Computed values

TPSS predicts that LaAuOS (Cmme) has a hole mass (harmonic mean over directions) of 0.305 m_e.
DFT (r2SCAN) gives BeZnTe2 (Cm) a hole mass (harmonic mean over directions) of 0.296 m_e and a highest zone-centre vibration of the computed cell of 460.0 cm⁻¹.
hybrid DFT (HSE06) gives O3 Ra4 S1 (C2/m) a hole mass (harmonic mean over directions) of 1.044 m_e and an energy of mixing from RaO and RaS in the P63/mmc structure of 75.73 meV/atom.
DFT (PBEsol) gives As1 K1 Li2 (R3̄m) a hole mass (harmonic mean over directions) of 0.306 m_e, a shear modulus (Hill average) of 15.80 GPa, a Young's modulus (Hill average) of 37.85 GPa, an elastic constant C11 of 77.57 GPa and an elastic constant C12 of 10.96 GPa.
AK13 gives Ca1 Ga2 S2 Te2 (C2) a hole mass (harmonic mean over directions) of 0.769 m_e.
AM05 predicts that BaSc2S2Se2 (Cccm) has a hole mass (harmonic mean over directions) of 1.522 m_e.
r²SCAN+D3(BJ)-ATM predicts that ordered MgBr₀.₂₅Cl₀.₂₅I₁.₅ (Cm) has a hole mass (harmonic mean over directions) of 0.693 m_e, a highest zone-centre vibration of the computed cell of 278.3 cm⁻¹ and an energy of mixing from Mg2BrI3 and Mg2ClI3 in the Pm structure of 0.004 meV/atom.
DFT (r2SCAN) gives As1 Cd1 Ga1 Se1 (R3m) a hole mass (harmonic mean over directions) of 0.108 m_e.